Q: What does r²SCAN on r²SCAN+rVV10 geometries give for a surface Ru atom (bonded to O and 9 Ru, and to N of the adsorbate; 1.0 Å below the adsorbate-free surface's top heavy atom; one of 2 alike) beside intact adsorbed Mo(NtBu)2(NMe2)2 on Ru(0001), with a quarter layer of O in hcp hollows (2×2) (coverage 0.57 per nm²)?
A: The ground-state partial charge on Ru from Bader analysis is 0.36 e and the final-state Bader charge of Ru, including the core-hole charge is 0.04 e.

Q: What does DD-r²SCAN give for a vacancy–hydrogen defect pair (V_Te–H_i) in CdTe (in its lowest form at each charge) (remark: the pair may not be bound; not checked against measurements)?
A: The charge-state transition level (1+/3+) referenced to the VBM is 0.07 eV, the dε(+3/+1)/dP, referenced to the VBM is -193 meV/GPa and the d[E_C − ε(+3/+1)]/dP is 276 meV/GPa.

Task: estimate the PBEsol on HSE06 geometries result for Y on Zr's site next to interstitial H in monoclinic ZrO2 [P21/c] (charge -1, spin 1/2, about C1 symmetry) (remark: this charge is never the stable one).
Answer: total net spin on hydrogen atoms 0.01 electrons, total net spin on oxygen atoms 0.31 electrons, total net spin on yttrium atoms 0.00 electrons and total net spin on zirconium atoms 0.68 electrons

Task: estimate the HISS result for copper incorporated on the titanium sublattice in rutile TiO2 (net spin 3 μB at charge 0 and 2 μB at charge -1) (remark: the same atoms are lower as another defect; depends on the cell's size; such values missed their lab check).
Answer: E_em for electron capture at q = 0 (vertical, if radiative) 2.02 eV

Q: What does DD-RSH-CAM give for vanadium incorporated on the niobium sublattice in ferroelectric LiNbO3 (remark: a further charge may be stable; the carriers may be the host's own; a charge may not be stable; this method missed its lab check)?
A: The maximum stable charge state is 4 e.

Task: estimate the LAK on r²SCAN geometries result for an O atom (bonded to 4 Zn; 2.67 Å from the defect) at an O vacancy (charge +2; the missing O was bonded to 1 Ga and 3 Zn; nearest metals Zn at 2.1 Å, Zn at 2.3 Å, Zn at 2.5 Å, Ga at 3.1 Å and Zn at 3.3 Å) in amorphous Ga-Zn mixed oxide with a molar Ga-to-Zn ratio of 1:2 (remark: such values missed their lab check; a learned potential made the glass; includes a lasting rearrangement of the glass).
Answer: C_Q(¹⁷O) 3.49 MHz

Task: estimate the HSE06 on r²SCAN geometries result for an O atom (bonded to 2 In and 2 Zn at 1.99 to 2.31 Å) in amorphous multicomponent oxide with In, Ga and Zn cations in a mole ratio of 5:1:6 (defect-free, quenched sample 6) (remark: such values missed their lab check; a learned potential made the glass).
Answer: C_Q(¹⁷O) 6.15 MHz

Q: What does r²SCAN give for ordered Mn-for-Mo substitution (1 per 16 Mo sites) in Mo [Im-3m] (neutral Mo15Mn cell of symmetry Pm-3m)?
A: The average lattice constant a (per host unit cell) is 3.144 Å and the Mn site moment, m(Mn) is 3.22 Bohr magnetons.